formula & space group & system & functional & result \\
\hline
MoNi & Pmma & on the lattice of MoPt & HSE06 & lowest q = 0 optical phonon frequency ν$_{opt}$ (minus sign if imaginary) -37.29 cm-1 \\
LaY$_4$Ag & P4/mmm & - & HSEsol+SOC & average volume per atom 30.4 Å^3/atom \\
Bi3O4I & P4/mmm & - & BEEF-vdW & directional harmonic mean hole mass ⟨1/m$_h$*⟩⁻¹ 1.272 m_e; arithmetic mean of the Voigt and Reuss shear moduli 29.73 GPa; Young's modulus (Voigt–Reuss–Hill average) 76.24 GPa; elastic tensor component C$_{11}$ 127.1 GPa; elastic tensor component C$_{12}$ 65.78 GPa \\
Sr$_4$TeSe$_3$ & R$\bar{3}$m & - & PET-OMat-S+D3(BJ) (machine-learned potential) & arithmetic mean of the Voigt and Reuss shear moduli 26.89 GPa; Young's modulus (Voigt–Reuss–Hill average) 66.44 GPa; elastic tensor component C$_{11}$ 74.51 GPa; elastic tensor component C$_{12}$ 20.54 GPa; elastic tensor component C$_{13}$ 29.59 GPa; elastic tensor component C$_{33}$ 68.25 GPa \\
ZrTiZn & I4mm & - & PBEsol & near-Fermi-level density of states (DOS, window half-width ≈ 0.2 eV) 1.122 states/eV per atom; Fermi velocity averaged over the Fermi surface 2.754 10⁵ m/s; arithmetic mean of the Voigt and Reuss shear moduli 41.20 GPa; Young's modulus (Voigt–Reuss–Hill average) 110.1 GPa; elastic tensor component C$_{11}$ 149.7 GPa; elastic tensor component C$_{12}$ 87.07 GPa \\
K2RbYI6 & R3 & - & PET-MAD-S 1.6 (machine-learned potential) & formation energy per atom -1.83 eV atom⁻¹ \\
TiMnIr$_8$ & P4/m & - & PBEsol & net magnetization 0.26 μB/atom \\
VGe$_2$W$_3$ & P4/mmm & - & vdW-DF3-opt2 & near-Fermi-level density of states (DOS, window half-width ≈ 0.2 eV) 0.624 states/eV per atom \\